Computed values

With rVV10, we obtain for an Al(Sn) center in Hf2SnSSe5 in P3m1, #156 (sublattice concentration 1/4) (remark: doubtful: the moment doesn't fit the electron count, so bands are partly filled on this k-mesh) a net magnetic moment of the simulation cell (spin only) of 0.773 μB and a maximum site-projected spin moment of 0.094 μB. With HLE16, we obtain for a W(In) center in chalcopyrite CuInS2 (sublattice concentration 1/10) a net magnetic moment of the simulation cell (spin only) of 1 μB and a maximum site-projected spin moment of 0.956 μB. With WC, we obtain for a neutral O(i) center in Mg2AgF5 in Cmcm, #63 (calculated in a cell of 48 atoms) a net magnetic moment of the simulation cell (spin only) of 2 μB and a maximum site-projected spin moment of 1.194 μB. Calculations on S substituting for F (site 3 of 3) in Ge2SnF8 in C2/m (1 in 24) with r2SCAN+rVV10 yield a net magnetic moment of the simulation cell (spin only) of 1 μB. With DFT (LDA), we obtain for a C(S) center in orthorhombic SiS2 (sublattice concentration 1/24) a net magnetic moment of the simulation cell (spin only) of 2 μB and a maximum site-projected spin moment of 1.539 μB. Calculations on a neutral H(i) center in V3NiO8 in C2, #5 (calculated in a cell of 24 atoms) with DFT-PBEsol yield a net magnetic moment of the simulation cell (spin only) of 1.033 μB and a maximum site-projected spin moment of 1.074 μB. Calculations on Ni substituting for Al (6-fold site) in sillimanite (Al2SiO5) in Pnma (1 in 8) with optB88-vdW yield a net magnetic moment of the simulation cell (spin only) of 1 μB and a maximum site-projected spin moment of 0.789 μB. With DFT (r2SCAN), we obtain for a Pb(Ga) center in Cu2Ga2S3Te in C2, #5 (sublattice concentration 1/8) (remark: doubtful: the moment doesn't fit the electron count, so bands are partly filled on this k-mesh) a net magnetic moment of the simulation cell (spin only) of 0.873 μB and a maximum site-projected spin moment of 0.096 μB.